Calculated properties

## surface step Mo(CH3)F5* + H* → MoF5* + CH4* on the (111) face of molybdenum
harmonic transition-state theory on r²SCAN+rVV10//rev-vdW-DF2 results
remark: the same calculation in rev-vdW-DF2 missed its lab check on barriers; a much lower path may exist; further bonds break past the saddle
log₁₀(k1/s⁻¹), forward step, per site with θ = 1 for each adsorbed reactant, T = 200 °C: -0.4
log₁₀(k1/s⁻¹), forward step, per site with θ = 1 for each adsorbed reactant, T = 300 °C: 1.9
log₁₀(k1/s⁻¹), forward step, per site with θ = 1 for each adsorbed reactant, T = 400 °C: 3.5
log10 of the site-normalized backward rate constant in s⁻¹ at unit coverages, 300 °C: -4.1

## Si(111) with a monolayer of H (one on each outermost Si atom), etch step (*Si)SiH2F + H2O(g) → *SiH + SiH2F(OH)(g) (H2O breaking the last Si-Si back bond), cell area 1.15 nm²
r²SCAN+rVV10 results
remark: its k-points omit Γ, so the gap may be too wide
highest occupied orbital energy of the initial slab on the absolute vacuum scale: -5.18 eV
E_LUMO − E_vac of the slab before reaction: -3.75 eV
top of the slab's occupied states relative to vacuum at the end of the step, with any evolved gas removed: -5.05 eV

## monoclinic ZrO2 [P21/c], Ga on Zr's site, charge -1, no free-carrier scattering, 1e20 defects/cm³, averaged over directions
r²SCAN + T-matrix and Boltzmann transport results
remark: this method missed its lab check on dopants that give free carriers; the defect's scattering is probably a little low; the host's anharmonic force constants fit less well than usual
loss of lattice thermal conductivity (LTC) at 300 K: 13 %
extra thermal resistivity at T = 300 K: 14 m K/kW

## near-interface N dangling bond with mixed back bonds (two Si, one Ga) for Si3N4 on polar-oriented Al0.25Ga0.75N, 1.1 Å into the amorphous Si3N4 from interface 1, the metal face, (0001), of Al0.25Ga0.75N against Si3N4, total charge 0, reaction: N-H + H′2 → N-H′ + HH′
r²SCAN + harmonic transition-state theory results
remark: one path at one site in one model; an end point may not be fully relaxed; more than one step, with one saddle converged; only H's modes are counted; no tunnelling; not checked against measurements
kr,H/kr,D at 125 °C: 2.7
kr,H/kr,D at 400 °C: 2.2

## InCl3 adsorbed on bare W(110), coverage 0.88 per nm², reacted: split into In (on W) and 3 × Cl (on W), 3 In-Cl bonds opened
rev-vdW-DF2 results
closest bonding distance of adsorbate In to surface W: 2.85 Å

## sinoite (Si2N2O), Va_N, net magnetization 0 μB (q = -1), 1 μB (q = -2)
r²SCAN + one-dimensional multiphonon theory with HSE06 coupling results
remark: such values missed their lab check badly, and real capture can be far faster
electron trapping cross-section at 300 K, direct multiphonon mechanism, trap charge -1 before capture: 8.1e-20 cm²

## Ga2 La1 Rh3 [P6/mmm], cell and coordinates from the r²SCAN meta-GGA
HSE06 + Boltzmann transport with a constant mean free path results
remark: the same calculation in r2SCAN missed its lab check; may not be converged; so anisotropic that a polycrystal's value can lie far from the mean
apparent carrier density 1/(e·abs(⟨RH⟩)) at 295 K: 2.15 ×10²² cm⁻³
295 K Hall mobility per nm of MFP: 2.47 cm²/(V s)

## β-Si3N4, B_Si, defects of charge -1 at 1×10²⁰ cm⁻³, no scattering by free electrons or holes, mean over crystal directions
r²SCAN + T-matrix and Boltzmann transport results
remark: this method missed its lab check on dopants that give free carriers; the defect's scattering is probably a little low; this method makes the pure crystal's conductivity far too high; a defect's relative effect may be much too large
loss of lattice thermal conductivity (LTC) at 300 K: 17 %

## dissociation of adsorbed SiHCl2 into SiHCl* and Cl* on Si-terminated Mo5Si3(110)
harmonic transition-state theory on r²SCAN+rVV10//rev-vdW-DF2 results
remark: the same calculation in rev-vdW-DF2 missed its lab check on barriers
lg(k_fwd/s⁻¹) at 200 °C: 2.7
lg(k_fwd/s⁻¹) at 300 °C: 4.5
lg(k_fwd/s⁻¹) at 400 °C: 5.7
log10 of the site-normalized backward rate constant in s⁻¹ at unit coverages, 300 °C: 2.6

## Ge, Va_Ge, at the measured lattice, charge -3, spin 1/2, about C1 symmetry, nucleus: Ge with 4 Ge at 2.46 to 2.54 Å, 5.57 Å from the atom with the most spin
r²SCAN on HSE06 geometries results
remark: probably depends on the cell's size; sensitive to the k-mesh; rough, as it's sensitive to the k-mesh; the isotropic part lacks core polarization
isotropic ⁷³Ge hyperfine constant: -24.5 MHz
uniaxial part (A∥ − A_iso)/2 of the Ge-73 hyperfine tensor: -3.23 MHz

## reaction Ir(C2H4)2(acac)(g) + 1/2 chd(g) → Ir(s) + Hacac(g) + 1/2 C6H6(g) + 2 C2H4(g), Hacac: acetylacetone (enol), acac: acetylacetonate, chd: 1,3-cyclohexadiene
CCSD(T) with measured sublimation enthalpies results
ΔrH(298 K): -0.35 eV

## the aqueous cleavage of the Ga-As bond of Ga(OH)2(H2O)-AsH2 (a cluster model of GaAs) by acid hydrolysis with H3O⁺, 2 further explicit waters, etchant at 1 mol/L, hydrolysis
r²SCAN-D4/SMD//B3LYP-D4 results
remark: this method missed its lab check; in ωB97M-V/SMD it lies below a neighboring minimum, so is no barrier from that side; includes the metal's uptake of water; the metal may hold too few waters
Gibbs energy at 25 °C of the second transition state, where the gallium–arsenic bond breaks, referenced to infinitely separated reactants: 2.0 kJ mol⁻¹